Mg3Pt12Ge (space group No. 123), neutral Mg antisite on the Pt site (site 3 of 5), pure-element reservoirs, 32-atom supercell by PBEsol → formation energy -0.58 eV
Ti2AlC (space group No. 166), neutral Al antisite on the Ti site, pure-element reservoirs, 28-atom supercell by optPBE-vdW (remark: doubtful: it includes the strain energy of another functional's geometry) → formation energy 1.58 eV
NbMoNi2Al4 (space group No. 115), neutral Ni antisite on the Al site (next to 4 Al, 4 Nb and 4 Ni), pure-element reservoirs, 32-atom supercell by BEEF-vdW (remark: doubtful: it includes the strain energy of another functional's geometry) → formation energy 0.29 eV
orthorhombic TiNiSi (space group Pnma), neutral Ni-on-Si antisite, 24-atom cell, from the pure elements by TM (remark: doubtful: it includes the strain energy of another functional's geometry) → formation energy 2.60 eV
Pb4S3Se (space group Cmmm), neutral Se-on-Pb antisite (site 3 of 4), 32-atom cell, from the pure elements by PBEsol → formation energy 2.27 eV
V2CdBr6, neutral missing Br atom (next to 1 Cd and 2 V) in a sheet, pure-element reservoirs, 27-atom supercell by PBEsol (remark: not the ground state) → formation energy 2.89 eV
InAl3N4 (space group No. 38), neutral Al self-interstitial, pure-element reservoirs, 32-atom supercell by LDA (remark: doubtful: it includes the strain energy of another functional's geometry) → formation energy 5.33 eV
MgLaPd2 (space group No. 166), neutral missing La atom, pure-element reservoirs, 64-atom supercell by SevenNet-0 (machine-learned potential) → formation energy 3.11 eV
Ge7S2Se2Te3 (space group No. 8), neutral Ge self-interstitial, pure-element reservoirs, 56-atom supercell by PET-MAD-S 1.6 (machine-learned potential) → formation energy 1.27 eV
PtPd9Zn2 (space group No. 123), neutral missing Pt atom, pure-element reservoirs, 48-atom supercell by HSE06 (remark: doubtful: it includes the strain energy of another functional's geometry) → formation energy 1.25 eV
YRuZn2 (space group No. 139), neutral Y antisite on the Zn site, pure-element reservoirs, 32-atom supercell by HSE06 (remark: doubtful: it includes the strain energy of another functional's geometry) → formation energy 1.46 eV
AcMoGeO6 (space group No. 149), neutral Ge self-interstitial, pure-element reservoirs, 27-atom supercell by TM (remark: doubtful: it includes the strain energy of another functional's geometry) → formation energy 2.17 eV
NbPt12Al3 (space group No. 123), neutral missing Pt atom (site 1 of 5), pure-element reservoirs, 32-atom supercell by r2SCAN+SOC (remark: doubtful: it includes the strain energy of another functional's geometry) → formation energy 1.83 eV
W3MoS7Se (space group No. 6), neutral W antisite on the S site (site 5 of 7), pure-element reservoirs, 24-atom supercell by mBEEF (remark: doubtful: it includes the strain energy of another functional's geometry) → formation energy 6.59 eV
WMo (space group No. 146), neutral missing W atom (14-fold site), W-rich case, periodic cell with 32 atoms by r2SCAN → formation energy 3.64 eV
Sn3Si4C3 (space group No. 8), neutral missing Si atom (next to 3 Si), pure-element reservoirs, 30-atom supercell by PBEsol → formation energy 0.94 eV
HgZn2Te3 (space group No. 6), neutral Te self-interstitial, pure-element reservoirs, 24-atom supercell by HSE06 (remark: doubtful: it includes the strain energy of another functional's geometry) → formation energy 2.65 eV
RbTlBr3 (space group R-3), neutral Tl vacancy (site 2 of 2), 40-atom cell, from the pure elements by rSCAN (remark: doubtful: it includes the strain energy of another functional's geometry) → formation energy 2.16 eV
Ca4Mg (space group No. 87), neutral Mg antisite on the Ca site, Ca-rich case, periodic cell with 25 atoms by r2SCAN → formation energy 0.25 eV
Sn3Ge4 (space group P-1), neutral Sn vacancy (site 3 of 3), 28-atom cell, Ge-rich by r2SCAN+SOC (remark: doubtful: it includes the strain energy of another functional's geometry) → formation energy 2.37 eV
Sr2Pd4SnSb3 (space group No. 115), neutral missing Sb atom (4-fold site), pure-element reservoirs, 30-atom supercell by r2SCAN+SOC (remark: doubtful: it includes the strain energy of another functional's geometry) → formation energy 1.67 eV
InGaAl2Sb4 (space group No. 111), neutral Sb self-interstitial, pure-element reservoirs, 32-atom supercell by PET-OMat-S (machine-learned potential) (remark: doubtful: the cell, or its vacuum, may be too small for this result) → formation energy 0.73 eV
TaMoS2Se2 (space group Pmc21), neutral S vacancy (next to 1 Mo and 2 Ta), 24-atom cell, from the pure elements by optB88-vdW (remark: doubtful: it includes the strain energy of another functional's geometry) → formation energy 3.34 eV
Ti5Al2N3 (space group No. 166), neutral missing Ti atom (site 1 of 3), pure-element reservoirs, 40-atom supercell by HSE06 (remark: doubtful: it includes the strain energy of another functional's geometry) → formation energy 3.48 eV